First-principles data

With r2SCAN+rVV10, we obtain for C13H14N2O2 (space group P-1) a hole mass 2° off the a-axis of 3.2 m₀ and a hole effective mass at 9° from the c axis of 13 m₀.

Calculations on Hg2Cd2ZnSe5 (space group I-4m2) with r2SCAN+rVV10 yield a basal-plane hole effective mass of 0.54 m₀ and a hole effective mass along c of 1.1 m₀.

With DFT-r2SCAN, we obtain for K₂Ru₃O₈ (potassium ruthenium oxide) (space group C2/m) an effective hole mass parallel to b of 2.2 m₀ and a hole effective mass along c of 15 m₀.

With r2SCAN+rVV10, we obtain for UOIBr (space group Pc) an effective hole mass parallel to b of 9.8 m₀, a hole effective mass at 6° from the c axis of 16 m₀ and a valence-band hole effective mass at an angle of 6° to the reciprocal axis a* of 36 m₀.

Calculations on BiCl (space group C2/m) with r2SCAN+rVV10 yield a hole mass 13° off the a-axis of 0.21 m₀, an effective hole mass parallel to b of 0.91 m₀ and a hole effective mass mh* at 13° from the (001) normal of 1.0 m₀.

Calculations on C₃H₅CdNO₂S (space group P2₁2₁2₁) with r2SCAN+rVV10 yield a hole effective mass along [100] of 0.67 m₀, a hole effective mass along c of 2.7 m₀ and an effective hole mass parallel to b of 2.9 m₀.

With DFT-r2SCAN, we obtain for PbTh(AsO₄)₂ (space group C2/m) a hole mass along an axis tilted 3° from [101] of 1.3 m₀, a hole effective mass along [10−1] of 3.4 m₀ and an effective hole mass parallel to b of 5.4 m₀.

Calculations on BiMgSc2O6 (space group R3) with DFT-r2SCAN yield a basal-plane hole effective mass of 9.1 m₀ and a hole effective mass along c of 24 m₀.